Computed values

Na<sub>3</sub>Ti<sub>2</sub>Si<sub>2</sub>O<sub>8</sub>(PO<sub>4</sub>) [Cc, no. 9] was studied in r2SCAN+rVV10, where its volume per atom equals 12.0 A^3/atom.